{"formula": "α-cristobalite SiO2(101) surface with 4.9 single silanol groups per nm²", "case": "C atom (in C8H23HfN4; bonded to 3 H and N; C-N 1.45 Å; one of 2 alike) of the adsorbed product of the step O-Hf(NEtMe)3* + Me2NNH2 → O-Hf(NEtMe)2(NHNMe2)* + HNEtMe (earlier: Hf(NEtMe)4 binds at O-H and loses NEtMe as HNEtMe), adsorbed at an areal density of 0.61/nm²", "xc": "PBEsol ΔSCF on r2SCAN+rVV10 geometries", "remark": "not checked against measurements; the product may have lower forms", "core-level C 1s binding-energy shift (relative to C bonded to 3 H and N in gaseous Me2NNH2) [eV]": -0.66}